Calculated properties

At the DFT-r2SCAN level, Pt2Mo-type VNi2 (Immm) (+3% uniaxial strain along [001], other dimensions held) (remark: without LO-TO splitting) shows a highest optical phonon frequency at Γ of 267 cm^-1.
According to DFT-PBEsol, rhombohedral In4PSb3 (R3m) ((0001) plane strained biaxially by -4.5%, remaining dimensions unchanged) has a lowest zone-center optical phonon frequency (negative if imaginary) of 20.31 cm^-1.